formula	space group	case	method	remark	result
hafnium dioxide	No. 29	defect pair of N replacing O and Sc replacing Hf, charge +1, spin 1/2, on the O site with 3 Hf at a mean 2.10 Å, about C1 symmetry, nucleus: O with 4 Hf at 2.12 to 2.29 Å, 2.5 Å from the atom with the most spin	DD-PBE0 on HSE06 geometries	the electron may be partly the host's own	¹⁷O A_iso -6.57 MHz; anisotropic ¹⁷O hyperfine coupling constant b (A∥ = a + 2b) -3.00 MHz; ¹⁷O quadrupole coupling constant -1.49 MHz; net spin within the atom's Voronoi cell 0.016 electrons
alpha-aluminium oxide	-	defect pair of La replacing Al and Zr replacing Al, charge -1, spin 1, about C1 symmetry, nucleus: O with 3 Al at 1.82 to 2.02 Å and 1 La at 2.42 Å, 3.35 Å from the atom with the most spin	PBEsol on HSE06 geometries	-	¹⁷O A_iso -5.69 MHz; anisotropic ¹⁷O hyperfine coupling constant b (A∥ = a + 2b) -1.51 MHz; ¹⁷O quadrupole coupling constant 3.13 MHz; net spin within the atom's Voronoi cell 0.046 electrons
monoclinic ZrO2	P21/c	C on O's site next to La on Zr's site, charge 0, spin 1/2, on the O site with 4 Zr at a mean 2.21 Å, about C1 symmetry, nucleus: O with 3 Zr at 2.03 to 2.16 Å, 4.55 Å from the atom with the most spin	r²SCAN on HSE06 geometries	in a test radical the isotropic part was over 25% off the all-electron value	¹⁷O A_iso -12.4 MHz; anisotropic ¹⁷O hyperfine coupling constant b (A∥ = a + 2b) -2.58 MHz